First-principles data

r2SCAN+rVV10//rev-vdW-DF2 run on CHCHCCH on a NiSi(010) surface terminated by both Ni and Si atoms (indexed with b < a < c) (remark: the same calculation in rev-vdW-DF2 missed its lab check) finished: formation energy relative to CH₄(g) and H₂(g) = 4.30 eV
optB88-vdW//rev-vdW-DF2 run on Si(CH₃)₂(OC(CH₃)(CHC(CH₃)(O)))* on Co(0001) (remark: the same calculation in rev-vdW-DF2 missed its lab check) finished: formation energy ΔE_f with respect to gaseous CH₄, H₂O, SiH₄ and H₂ = 3.23 eV
r²SCAN run on Cl_O in amorphous In-Zn oxide (In:Zn = 1:3), E_F = E_C, relative to ½Cl₂ and ½O₂, O site bonded in the pristine host to Zn at 1.95, 1.98 and 2.01 Å and In at 2.22 Å (remark: a learned potential made the glass; not checked against measurements; one site in one model; in a larger cell the conduction band may take its electrons) finished: energy of formation for charge state -1 = 5.02 eV
RPBE//rev-vdW-DF2 run on B2* on Mo(321) (remark: the same calculation in rev-vdW-DF2 missed its lab check) finished: formation energy relative to BH₃(g) and H₂(g) = -2.42 eV
optB88-vdW//rev-vdW-DF2 run on RhCl adsorbed on Rh(111) with an I precoverage of 4.0 nm⁻², periodic surface cell of 1.01 square nanometres (remark: the same calculation in rev-vdW-DF2 missed its lab check on clean surfaces) finished: formation energy E_f with respect to solid rhodium and gaseous HCl and H₂ = -0.05 eV, adsorption energy relative to that on the clean surface (positive = destabilized) = -0.18 eV
optB88-vdW//rev-vdW-DF2 run on TiHF₃/Al₃Ti(110) (Al-terminated) (remark: the same calculation in rev-vdW-DF2 missed its lab check) finished: formation energy E_f with respect to solid titanium and gaseous HF and H₂ = -6.69 eV
r2SCAN+rVV10//rev-vdW-DF2 run on SiClF adsorbed on Si-terminated Mo3Si(110) (remark: the same calculation in rev-vdW-DF2 missed its lab check) finished: formation energy ΔE_f with respect to gaseous HF, SiH₄, HCl and H₂ = -2.91 eV
rev-vdW-DF2 run on Pt(CH₂CHCH₂)* on Pt(111) (remark: this method missed its lab check) finished: formation energy E_f with respect to solid platinum and gaseous CH₄ and H₂ = 2.45 eV